Calculated properties

Formula & Space group & Functional & Mass per unit volume [g/cm3] & Formation energy ΔE$_{cp}$ relative to the most competing phases [meV atom⁻¹] & Cohesive energy per atom [eV/atom] & Density of states at the Fermi energy [per eV per atom] \\
\hline
InGaO2 & Amm2 & r²SCAN+rVV10 & 6.19 & 53 & 4.53 & 0.06 \\